With optB88-vdW//r²SCAN+rVV10, we obtain for HfCl4 adsorbed on a full inhibitor layer of benzotriazole (bound by benzotriazole + NH2* → C6H4N3* + NH3; 3.4 per nm²) on a-Si₃N₄ with an areal density of 4.3 per nm² for NH₂ and 4.3 per nm² for NH (1.16 nm² surface unit cell) (remark: not checked against measurements; one patch of a glass that a learned potential made; the slab has a lower form) an adsorption energy for molecular (undissociated) adsorption, negative if favourable of -0.76 eV. With r2SCAN meta-GGA, we obtain for an In atom (bonded to 5 O and 1 H; to 5 O without the defect; 2.00 Å from the defect) at an O vacancy holding one H (charge +1; as H on metal; the missing O was bonded to 4 In; nearest metals In at 2.2 Å, In at 2.3 Å, In at 2.5 Å, In at 2.7 Å and Zn at 2.9 Å) in amorphous indium zinc oxide with an atomic In:Zn ratio of 5:1 (remark: not checked against measurements; a learned potential made the glass; without the cell's charged background, about 0.2 eV higher per unit of positive charge; with the core hole its sign may differ) an initial-state chemical shift of the In 1s binding energy from its mean in the defect-free film of 0.08 eV and an In 1s BE shift (initial state only, same atom, defective minus pristine) of -0.04 eV. With r²SCAN+rVV10, we obtain for one Kr atom in Si₃₂P₄O₇₄ model of phosphosilicate glass with one phosphorus atom per eight silicon atoms (lowest-energy interstitial site of one cell, centre 2.78 Å from the nearest pristine host atom, shortest contact with the host Kr···O 2.93 Å) (remark: not checked against measurements; the glass is a bond-switching model) an incorporation energy relative to the isolated gas species (negative if bound) of 0.00 eV and a ΔZPE of dissolution of 0.01 eV. With HSE06-D3(BJ) on r²SCAN+rVV10 geometries, we obtain for a 2 QL α-In₂Se₃ film (octahedral sides out, tetrahedral sides in) sheared from AcBbA BcCaB to AcBbA CaAbC stacking order (under +1% biaxial strain, stacking listed bottom to top, anions in uppercase) (remark: not checked against measurements; a layer's own planes slip at some shifts, so it may keep its form only by symmetry) a change in electrostatic potential difference across the slab (vacuum above minus vacuum below) of -12.5 mV and a switchable 2D sheet polarization (half the size of the change in dipole per area normal to the plane) of 0.055 pC/m. With rev-vdW-DF2, we obtain for As_S point defect in suspended monolayer 1T-HfS₂ (remark: a lower bound, as the guest's own compounds aren't counted; not checked against measurements) a neutral-state formation energy at Hf-rich chemical potentials, with solid arsenic as the As source of 0.64 eV and a neutral-state formation energy at S-rich chemical potentials, with solid arsenic as the As source of 3.00 eV. With scalar-relativistic MP2, we obtain for a free pair of neutral molybdenum and cadmium atoms (lowest-energy electronic solution found, vs. two non-interacting atoms) (remark: not checked against measurements) a two-body interaction energy at 0.4 Å separation of 5556.4 eV, a two-body interaction energy at 0.45 Å separation of 3952.1 eV, a two-body interaction energy at 0.5 Å separation of 2911.4 eV, a two-body interaction energy at 0.6 Å separation of 1674.1 eV, a two-body interaction energy at 0.7 Å separation of 984.1 eV and a two-body interaction energy at 0.8 Å separation of 576.4 eV. With r2SCAN meta-GGA, we obtain for an In atom (neighbours O at 2.06, 2.15, 2.20, 2.37 and 2.37 Å; nearest metal Ga at 3.30 Å; 4.27 Å from the defect) at an O vacancy (charge +1; the missing O was bonded to 1 In and 2 Zn; nearest metals Zn at 1.9 Å, Zn at 2.0 Å, In at 2.7 Å, Ga at 3.6 Å and Zn at 3.6 Å) in amorphous InGaZnO4 (cooled at 270 K/ps) (remark: a learned potential made the glass; this form is never the stable one in HSE06) a s-projected atomic spin population (PAW sphere) of 0.002 electrons, an α minus β p-electron population in the atom's PAW sphere of 0.001 electrons and a spin-up minus spin-down d occupation in the atom's PAW sphere of 0.000 electrons. With LAK on r²SCAN geometries, we obtain for an O atom (bonded to 2 In and 2 Ga at 1.83 to 2.54 Å) in amorphous indium gallium oxide with an atomic In:Ga ratio of 1:5 (defect-free quenched configuration #1) (remark: such values missed their lab check; a learned potential made the glass) a nuclear quadrupole coupling constant C_Q of ¹⁷O of -3.02 MHz. With rev-vdW-DF2, we obtain for the elementary step RuF₂* + H* → RuF* + HF* on Ru(0001) (remark: this method puts whole depositions too far uphill) a surface reaction energy ΔE, each adsorbate in its own cell of 0.38 eV. Calculations on the reaction AlH2(Me-amd)* → AlH(Me-amd)* + H* on Rh(111) (Me-amd: N,N'-dimethylacetamidinate) with harmonic transition-state theory on RPBE//rev-vdW-DF2 (remark: a bond is so stretched that an adsorbate may be little more than its pieces; the path may not begin at the reactant's pose; no saddle was found on the path) yield a log10 of the rate constant of the forward reaction in s⁻¹ at 200 °C of 12.9, a log10 of the rate constant of the forward reaction in s⁻¹ at 300 °C of 12.9 and a log10 of the rate constant of the forward reaction in s⁻¹ at 400 °C of 12.8. Calculations on Mo on a lattice site (Mo_C) in diamond (carbon) with r²SCAN with HSE06 band edges (remark: not converged with the cell's size; such peaks were too low in GaN) yield a luminescence peak if a centre of charge -1 captures a hole radiatively of 4.05 eV. With B3LYP-D4/C-PCM, we obtain for the second intermediate in the aqueous cleavage of the Si-N bond of Si(NH2)3-NHSiH3 (a cluster model of silicon nitride) by HF with acetic acid (3 further explicit waters, etchant at 1 mol/L, its parts already together, associative path; at this point: adduct) a Si–N_LG distance (LG: leaving group) of 1.865 Å, a new Si–F bond length of 1.698 Å and an entering group–reaction centre–leaving group bond angle of 89 degrees.